First-principles data

compound; system; method; remark; result
amorphous indium gallium oxide with an atomic In:Ga ratio of 3:1; "O atom (bonded to 2 In and 1 Ga; 3.48 Å from the defect) at an O vacancy (charge 0; the missing O was bonded to 4 In; nearest metals In at 1.9 Å, In at 2.1 Å, In at 2.3 Å, In at 3.0 Å and Ga at 3.2 Å)"; HSE06 on r2SCAN geometries; "such values missed their lab check; a learned potential made the glass; it may ionize in a larger cell"; oxygen-17 quadrupolar coupling C_Q -4.17 MHz
am-Al2O3 with a surface OH concentration of 7.2 per nm²; O atom (bonded to C, and to Al of the surface) of intact adsorbed benzaldehyde, θ = 0.90 nm⁻²; HSE06 ΔSCF on r2SCAN+rVV10 geometries; "not checked against measurements; one small patch, and a learned potential made the glass; the surface is metastable, as it has a lower form; less sure, as electrons probably drifted into a level that the hole pulls down"; core-level O 1s binding-energy shift (relative to O bonded to C in gaseous benzaldehyde) 0.61 eV